First-principles data

| Crystal | Space group | Case | Theory | Remark | Mean electron mass [m_e] |
|---|---|---|---|---|---|
| ZnPbF<sub>4</sub> | Cmc2<sub>1</sub> | - | r²SCAN+rVV10 | - | 0.84 |
| Cs2TaNbO6 | P4/mmm | - | RPBE | - | 0.41 |
| ordered Sn<sub>0.5</sub>Ge<sub>0.5</sub>O<sub>2</sub> | P2<sub>1</sub>/c | - | revPBE+D3 | - | 0.17 |
| Zr<sub>2</sub>TiPb<sub>3</sub>O<sub>9</sub> | Cmmm | - | r2SCAN | doubtful | 0.72 |
| GaPO4 | C2221 | +0.8% uniaxial strain along [010] | LDA | - | 0.55 |
| hexagonal InGaO3 | P63/mmc | +2% biaxial strain in the (0001) plane | LDA | - | 0.18 |
| ordered Ba<sub>0.75</sub>Ca<sub>0.25</sub>Br<sub>2</sub> | Pm-3m | - | PBE | - | 0.48 |
| InNaO<sub>2</sub> | R-3m | - | revPBE+D3 | - | 0.28 |